Simulation summary

According to r²SCAN+rVV10, LiBaBi (P63/mmc, no. 194) (at a temperature of 300 K) has a cubic forces at classical thermal displacements percent of harmonic of 18, a four phonon percent of heat carrying phonons scattering of 27 and a tunnelling percent of conductivity of 1.

At the r²SCAN level, ZnIr2S4 (Fd-3m) (at 300 K) shows a cubic forces at classical thermal displacements percent of harmonic of 13, a four phonon percent of heat carrying phonons scattering of 6 and a tunnelling percent of conductivity of 1.